formula & theory & shortest distance across [Å] & interface dipole [eV] \\
\hline
tetragonal Ta2Ni (110) on a cubic GeTe (111) substrate & r2SCAN+rVV10 & 2.33 & 0.05 \\
Im-3m Fe(110) on R-3c RhF3(10-14) & r2SCAN+rVV10 & 1.95 & -2.48 \\
tetragonal Ca2ZnN2 (001) on a SiO2 (001) (P41212) substrate & r2SCAN+rVV10 & 1.72 & -4.62 \\
rhombohedral Sb (0001) on an anosovite-type Ta3N5 (110) substrate & r2SCAN+rVV10 & 2.67 & -0.29 \\